- CaIr2Al9 in I41/amd: r2SCAN resistivity times mean free path along worst axis 37.7 ×10⁻¹⁶ Ω m²
- MoMnGe in I4/mmm: r2SCAN resistivity times mean free path along worst axis 72.9 ×10⁻¹⁶ Ω m²